First-principles data

Crystal, Case, Functional, Remark, Energy of sublimation in the static-lattice approximation [kJ mol⁻¹], "Latent heat of sublimation at 298 K, estimated by subtracting 2RT from the static energy [kJ mol⁻¹]", D4 vdW part of the vibrationless sublimation energy [kJ mol⁻¹]
solid Al(C8H20N3)H2 (C8H20N3 has SMILES CN(C)CC[N-]CCN(C)C), "molecular crystal, space group Pbcn, 4 formula units per primitive cell", r2SCAN-D4//rev-vdW-DF2, the same calculation in rev-vdW-DF2 missed its lab check on differences between like compounds, 82.7, 77.7, 49.2